Computed values

Sr3NiIrO6 (space group R-3c)
functional: DFT-PBE
remark: doubtful
mean density of states in a window of roughly ±0.4 eV centred on EF: 0.428 states/eV per atom
electron spin polarization in an energy window around EF: 6.45 %

HfCrN2 (space group P-6)
functional: TPSS
remark: not the ground state; doubtful
mean density of states in a window of roughly ±0.4 eV centred on EF: 0.453 states/eV per atom

ordered Sn0.25Si0.75 (space group P3m1)
functional: DFT-PBEsol
mean density of states in a window of roughly ±0.4 eV centred on EF: 0.174 states/eV per atom

Nb2WMoSe8 (space group Pmm2), -1% biaxial strain in the (010) plane
functional: rev-vdW-DF2
mean density of states in a window of roughly ±0.4 eV centred on EF: 0.564 states/eV per atom
energy relative to the unstrained structure: 2.778 meV per atom
mean in-plane stress (negative in compression): -2.109 GPa

4Hb-TaS2 (space group P63/mmc), on the lattice of TaSe2
functional: PBE+D3(BJ)
mean density of states in a window of roughly ±0.4 eV centred on EF: 0.563 states/eV per atom

Hf2NbTiO8 (space group Pmm2)
functional: WC
remark: doubtful
mean density of states in a window of roughly ±0.4 eV centred on EF: 0.292 states/eV per atom
electron spin polarization in an energy window around EF: 65.81 %

WGeSi (space group Cm), -4.5% uniaxial strain along [010]
functional: DFT (LDA)
mean density of states in a window of roughly ±0.4 eV centred on EF: 0.228 states/eV per atom

Pt3PdSi4 (space group Pmc21), -0.5% uniaxial strain along [100]
functional: DFT-PBEsol
mean density of states in a window of roughly ±0.4 eV centred on EF: 0.252 states/eV per atom
energy relative to the unstrained structure: 0.143 meV per atom
axial stress under uniaxial loading (tensile positive): -0.735 GPa